DFT results

With DFT-r2SCAN, we obtain for stishovite (silicon(IV) oxide) an electron effective mass of 0.44 electron masses. When SiO2 (amorphous) is measured, the electron mass is 0.5 m_e (film, tunnelling effective mass, thermally grown thin oxide, Fowler-Nordheim tunnelling).
Calculations on monoclinic Pb2ZrHfO6 [Pm] with DFT-PBEsol (remark: doubtful) yield an electron effective mass of 0.33 electron masses.
Calculations on rhombohedral cadmium zirconate (CdZrO3) [R3c] (+1% isotropic strain within the (10-10) plane) with AM05 yield an electron effective mass of 0.41 electron masses.
Calculations on trigonal CaSnPbCl6 [P312] (+2.4% isotropic strain within the (0001) plane) with revTPSS yield an electron effective mass of 0.72 electron masses.
With DFT-PBEsol, we obtain for paraelectric lithium metaniobate [R-3c] (under an applied pressure of 12 GPa) an electron effective mass of 0.60 electron masses.
With DFT-PBE, we obtain for tetragonal HfTiZr2O8 [I-42m] an electron effective mass of 2.94 electron masses.
Calculations on sulvanite (Cu3VS4) with DFT-PBE yield an electron effective mass of 1.83 electron masses.
Calculations on ScGaSi2O7 [C2] (on the lattice of ScInSi2O7) with mBJ yield an electron effective mass of 1.51 electron masses.
Calculations on hexagonal yttrium orthoscandate (YScO3) [P63/mmc] (uniaxially strained by +1.6% along [1-100]) with DFT-PBE yield an electron effective mass of 0.94 electron masses.
Calculations on orthorhombic BaSnO2 [Pma2] with rev-vdW-DF2 yield an electron effective mass of 0.41 electron masses.
With DFT-PBE, we obtain for monoclinic Cd3HgTe4 [Pm] (uniaxially strained by +1.5% along [010]) (remark: doubtful: the gap is so narrow that the bands may be inverted) an electron effective mass of 0.03 electron masses.
Calculations on hexagonal WMo3Te8 [P-6m2] with r²SCAN+rVV10 yield an electron effective mass of 0.54 electron masses.